Calculated properties

1. Sn-for-Nb substitution in amorphous Ni60Nb40, mean over sites: DFT (r2SCAN) (remark: this method missed its lab check; a learned potential made the glass; only 1 site gave a value; sites were chosen for an easy hop of the host's atom) activation energy of the vacancy hop relative to Nb's own (barrier difference less binding) -0.33 eV
2. Hf-for-Nb substitution in amorphous Ni60Nb40, mean over sites: PBEsol on r²SCAN geometries (remark: the same calculation in r2SCAN missed its lab check; a learned potential made the glass; only 2 sites gave a value; sites were chosen for an easy hop of the host's atom) activation energy of the vacancy hop relative to Nb's own (barrier difference less binding) -0.46 eV